Q: What does DD-r2SCANH with spin-orbit coupling give for rhombohedral BaTiF<sub>6</sub> (barium hexafluorotitanate) [R-3m]?
A: The bandgap difference (lowest direct − fundamental, DD-r2SCANH) is 0.13 eV.

Task: estimate the DD-r2SCANH with spin-orbit coupling result for monoclinic Al<sub>5</sub>Ag<sub>3</sub>S<sub>9</sub> [Cc].
Answer: bandgap difference (lowest direct − fundamental, DD-r2SCANH) 0.12 eV

Task: estimate the DD-r2SCANH with spin-orbit coupling result for tetragonal Zn<sub>5</sub>Mg<sub>7</sub>O<sub>12</sub> [P4/mmm].
Answer: bandgap difference (lowest direct − fundamental, DD-r2SCANH) 1.10 eV

Q: What does DD-r2SCANH with spin-orbit coupling give for cubic HgLi<sub>2</sub>Cl<sub>4</sub> [Fd-3m]?
A: The bandgap difference (lowest direct − fundamental, DD-r2SCANH) is 0.00 eV.

Task: estimate the DD-r2SCANH result for cubic Ca<sub>4</sub>LiB<sub>3</sub>N<sub>6</sub> [Im-3m].
Answer: bandgap difference (lowest direct − fundamental, DD-r2SCANH) 0.85 eV

Q: What does DD-r2SCANH with spin-orbit coupling give for hexagonal CuNaTe [P6<sub>3</sub>/mmc]?
A: The bandgap difference (lowest direct − fundamental, DD-r2SCANH) is 0.00 eV.

Task: estimate the DD-r2SCANH with spin-orbit coupling result for monoclinic Mg<sub>3</sub>TeSe<sub>2</sub> [Cc].
Answer: bandgap difference (lowest direct − fundamental, DD-r2SCANH) 0.00 eV

Q: What does DD-r2SCANH with spin-orbit coupling give for Mg3SeS2 [Immm]?
A: The bandgap difference (lowest direct − fundamental, DD-r2SCANH) is 0.03 eV.

Q: What does DD-r2SCANH give for hexagonal AlSF [P-6m2]?
A: The bandgap difference (lowest direct − fundamental, DD-r2SCANH) is 0.00 eV.

Q: What does DD-r2SCANH with spin-orbit coupling give for BaPbZr2O6 [R3]?
A: The bandgap difference (lowest direct − fundamental, DD-r2SCANH) is 0.31 eV.

Q: What does DD-r2SCANH with spin-orbit coupling give for orthorhombic Zr<sub>3</sub>O<sub>3</sub>N<sub>2</sub> [Cmcm]?
A: The bandgap difference (lowest direct − fundamental, DD-r2SCANH) is 0.14 eV.

Q: What does DD-r2SCANH with spin-orbit coupling give for β-hafnium nitride bromide?
A: The bandgap difference (lowest direct − fundamental, DD-r2SCANH) is 0.73 eV.

Q: What does DD-r2SCANH with spin-orbit coupling give for tetragonal ordered Mg<sub>0.5</sub>Hg<sub>0.5</sub>SiP<sub>2</sub> [I-4]?
A: The bandgap difference (lowest direct − fundamental, DD-r2SCANH) is 0.02 eV.

Task: estimate the DD-r2SCANH with spin-orbit coupling result for YTiNbO6 [P21/c].
Answer: bandgap difference (lowest direct − fundamental, DD-r2SCANH) 0.00 eV

Q: What does DD-r2SCANH with spin-orbit coupling give for orthorhombic Cd<sub>2</sub>HgSeS<sub>2</sub> [Cmc2<sub>1</sub>]?
A: The bandgap difference (lowest direct − fundamental, DD-r2SCANH) is 0.00 eV.

Q: What does DD-r2SCANH with spin-orbit coupling give for ullmannite-type IrBiSe?
A: The bandgap difference (lowest direct − fundamental, DD-r2SCANH) is 0.44 eV.